Computed values

At the HSE level, a C–Zn defect pair (C<sub>O</sub>–Zn<sub>Al</sub>) in alpha-alumina (charge 0, spin 1/2, about C1 symmetry, nucleus: C with 1 O at 1.57 Å and 3 Al at 1.94 to 2.04 Å, part of the defect and with the most spin) (remark: this charge is never the stable one) shows a smallest-magnitude principal component of the carbon-13 HFC tensor of -4.15 MHz, a middle principal component of the carbon-13 HFC tensor (ordered by magnitude) of -7.10 MHz, a largest-magnitude principal value of the ¹³C hyperfine tensor of 208 MHz and a core spin-polarisation contribution to the ¹³C Fermi contact term of -80.1 MHz.

According to HSE, Cl replacing C complexed with vanadium replacing Si in 4H-silicon carbide [P6<sub>3</sub>mc] (4H polytype, charge +3, spin 1/2, on the quasi-cubic site of C and the quasi-cubic site of Si, about Cs symmetry, nucleus: C with 3 Si at 1.86 to 1.87 Å and 1 V at 1.95 Å, 1.95 Å from the atom with the most spin, mean of 2 alike) has a smallest-magnitude principal component of the carbon-13 HFC tensor of -6.68 MHz, a middle principal component of the carbon-13 HFC tensor (ordered by magnitude) of -16.1 MHz, a largest-magnitude principal value of the ¹³C hyperfine tensor of -17.4 MHz and a core spin-polarisation contribution to the ¹³C Fermi contact term of 0.23 MHz.

According to HSE, a C–Ti defect pair (C<sub>O</sub>–Ti<sub>Hf</sub>) in ordered Hf<sub>0.5</sub>Zr<sub>0.5</sub>O<sub>2</sub> [Pc] (polar orthorhombic phase, Hf and Zr in alternate (001) planes, charge -1, spin 1/2, on the O site with 2 Hf and 1 Zr at a mean 2.11 Å, about C1 symmetry, nucleus: C with 1 Ti at 1.90 Å, 1 Hf at 2.25 Å and 1 Zr at 2.27 Å, part of the defect and with the most spin) (remark: this charge is never the stable one) has a smallest-magnitude principal component of the carbon-13 HFC tensor of -15.2 MHz, a middle principal component of the carbon-13 HFC tensor (ordered by magnitude) of -16.9 MHz, a largest-magnitude principal value of the ¹³C hyperfine tensor of 141 MHz and a core spin-polarisation contribution to the ¹³C Fermi contact term of -63.8 MHz.

According to HSE, a substitutional Rh atom (Rh<sub>C</sub>) in diamond (carbon) (charge 0, spin 1/2, about C3v symmetry, nucleus: C with 4 C at 1.52 to 1.54 Å, 3.65 Å from the atom with the most spin, mean of 3 alike) has a smallest-magnitude principal component of the carbon-13 HFC tensor of 6.76 MHz, a middle principal component of the carbon-13 HFC tensor (ordered by magnitude) of 6.84 MHz, a largest-magnitude principal value of the ¹³C hyperfine tensor of 10.1 MHz and a core spin-polarisation contribution to the ¹³C Fermi contact term of -0.83 MHz.

According to HSE, C on N's site next to Ti on Al's site in wurtzite AlN [P63mc] (charge +1, spin 1/2, about C3v symmetry, nucleus: C with 1 Ti at 1.97 Å and 3 Al at 1.98 Å, part of the defect and with the most spin) has a smallest-magnitude principal component of the carbon-13 HFC tensor of -21.7 MHz, a middle principal component of the carbon-13 HFC tensor (ordered by magnitude) of -21.7 MHz, a largest-magnitude principal value of the ¹³C hyperfine tensor of 149 MHz and a core spin-polarisation contribution to the ¹³C Fermi contact term of -63.7 MHz.